DFT results

At the WC level, a (11-20)-oriented 3R-CaSi2 surface (film 9.5 angstroms in thickness) shows an electron work function of 3.67 eV.